Calculated properties

formula; case; functional; remark; C 1s core-electron binding energy shift (ΔCEBE) relative to C attached to 3 H and Al in an isolated (CH3)2AlCl molecule [eV]
α-cristobalite SiO2(101) with 4.9 OCH3 per nm²; "C atom (in CH3; bonded to 3 H, and to C of the surface) of reacted AlMe2Cl (split into CH3AlCl (on O) and C2H6 (with CH3 from the slab, with no bond to the surface)), coverage 0.61 per nm²"; PBEsol ΔSCF on r²SCAN+rVV10 geometries; "not checked against measurements; other products may be lower"; -1.00